{"compound": "a-InGaZnO₄ (low density, 5.24 g/cc)", "system": "O vacancy (charge +1; the missing O was bonded to 1 In and 2 Zn; nearest metals Zn at 2.1 Å, Zn at 2.2 Å, In at 2.2 Å, Zn at 3.5 Å and In at 5.0 Å)", "method": "HSE06 on r²SCAN geometries", "remark": "not checked against measurements; a learned potential made the glass; this form is never the stable one in HSE06", "standard deviation of the whole ESR pattern from In, Ga and H hyperfine splittings [mT]": 444.8, "standard deviation of the whole ESR pattern from In, Ga and H hyperfine splittings (without the nucleus that adds most) [mT]": 33.4, "participation ratio of the spin (as a share of a cell of about 170 atoms)": 0.035}